DFT-r2SCAN gives an In atom (bonded to 6 O; 3.78 Å from the defect) at interstitial H (charge -1; as a hydroxyl; nearest metals Zn at 2.5 Å, Zn at 2.6 Å, In at 2.6 Å, In at 2.6 Å and In at 2.8 Å) in indium zinc oxide (amorphous, 2 In per 1 Zn) (remark: such values missed their lab check, which had only other elements; a learned potential made the glass; it may ionize in a larger cell; metals trap two of the electrons, and in HSE06 such forms are almost never as stable as charge +1; includes a lasting rearrangement of the glass) a quadrupole coupling C_Q of ¹¹⁵In of -184 MHz and a field-gradient asymmetry η of 0.86.
HSE06 on r²SCAN+rVV10 geometries predicts that Te:ZrO2 in the antipolar Pbca phase, 3.12 cation% Te (stress-free, one quasi-random Zr31TeO64 cell) (remark: not checked against measurements) has an energy relative to the polar Pca21 phase of -3.4 meV per formula unit.
scalar-relativistic LDA predicts that a neutral Be atom interacting with a neutral P atom in vacuum (lowest electronic state found, head-on collision, by centre-of-mass energy) (remark: not checked against measurements) has a distance of closest approach (at 1000 eV) of 0.249 Å and a distance of closest approach (at 3000 eV) of 0.1323 Å.
r²SCAN-D4//ωB97X-D3(BJ) gives the unimolecular decomposition of SnCl2Br(g) to SnClBr(g) and Cl(g) (remark: not checked against measurements) a bond dissociation energy at 0 K of 2.06 eV.
HSE06 ΔSCF on r²SCAN+rVV10 geometries gives a Hf atom (bonded to 4 O, and to O of the surface) of intact adsorbed Hf(OEt)4 on hydroxylated α-Al2O3(0001) surface with 15.3 bridging OH groups per nm² (coverage 0.73 per nm²) (remark: not checked against measurements; less sure for a transition metal in a compound) a core-level Hf 4f7/2 binding-energy shift (relative to Hf bonded to 4 O in gaseous Hf(OEt)4) of -0.50 eV.
r²SCAN+rVV10 predicts that polar orthorhombic (Pca21) ZrO2 with Gd on 12.5% of the cation sites and compensating vacancies on 3.12% of the O sites (stress-free, one quasi-random Zr28Gd4O62 cell) (remark: not checked against measurements; a more distorted form of the stress-free polar phase is lower) has a lattice constant a of 5.293 Å, a lattice constant b of 5.110 Å and a lattice constant c of 5.166 Å.
transition-state theory on r²SCAN+rVV10 predicts that the reaction O-H* + RuCpEt(CO)2 → O-Ru(C5H5)(CO)2* + C2H6 (RuCpEt(CO)2 = dicarbonyl(cyclopentadienyl)(ethyl)ruthenium) at a full inhibitor layer of (dimethylamino)trimethylsilane (bound by SiMe3(NMe2) + H* → SiC3H9* + C2H7N; 2.8 per nm²) on amorphous SiO2 with 4.1×10¹⁴ OH/cm² (1.45 nm² cell, gas at 10 Pa) (remark: not checked against measurements; from a constrained structure, not a true saddle; one patch of a glass that a learned potential made; the slab has a lower form; with estimated vibrations) has a log10 of the prefactor of the reaction from the adsorbed state in s⁻¹ (250 °C) of 12.8 and a log10 of the rate constant of the reaction from the adsorbed state in s⁻¹ (250 °C) of -23.4.
B2GP-PLYP-D3(BJ)//ωB97X-D3(BJ) predicts that the gas-phase ion-pair dissociation e⁻ + SbH3 → SbH2⁺ + H⁻ + e⁻ (remark: not checked against measurements) has a thermochemical threshold energy at 0 K of 10.80 eV.
PBE0-D3(BJ)//ωB97X-D3(BJ) predicts that the unimolecular decomposition of WCl4Br(g) to WCl3Br(g) and Cl(g) (remark: not checked against measurements) has a bond dissociation energy at 0 K of 2.77 eV.
PBEsol + transition-state theory with r²SCAN vibrations gives Rh2Si (#62) (0.2 at.% excess Rh) (remark: the same calculation in r2SCAN missed its lab check on diffusion in compounds; a lower path may exist) a Arrhenius activation energy at 300 °C of the net-transport (not tracer) diffusivity of Si (along b) of 3.20 eV, a log10 of the net-transport (not tracer) diffusivity of Si in cm²/s at 100 °C (along b) of -47.5, a log10 of the net-transport (not tracer) diffusivity of Si in cm²/s at 300 °C (along b) of -32.6 and a log10 of the net-transport (not tracer) diffusivity of Si in cm²/s at 400 °C (along b) of -28.4.
PBE0-D3(BJ)//ωB97X-D3(BJ) predicts that gaseous SnCl2(C2H4) (name: dichloro(ethylene)tin) (remark: not checked against measurements) has a vertical ionization energy of 9.29 eV, an adiabatic ionization energy of 8.82 eV, a vertical electron affinity of 0.65 eV, an adiabatic electron affinity (the anion is in loosely held pieces) of 1.41 eV and an anion vertical detachment energy (the anion is in loosely held pieces) of 1.84 eV.
PBEsol on r²SCAN+rVV10 geometries gives a short-circuited Ti(0001)/wurtzite GaN(0001)/Ti(0001) capacitor (8 cation planes thick, hcp Ti strained to fit the film, single domain) (remark: the same calculation in r2SCAN+rVV10 missed its lab check; an electrode reconstructed; an interface reacted; carriers spilled into the film in r2SCAN+rVV10, so barriers and fields reflect a pinned band edge, not the interface; includes any change in the interface's bonding) a change in the electron barrier on polarization switching (pointing away from the electrode minus toward it) of -1.17 eV.